Simulation summary

orthorhombic ordered YSc₀.₅Ga₀.₅N₂ (Cmmm, orthorhombic) by LMBJ => mean electron mass 0.40 electron masses
Ge3Si3N8 (C2) by revPBE0 => calculated band gap 5.46 eV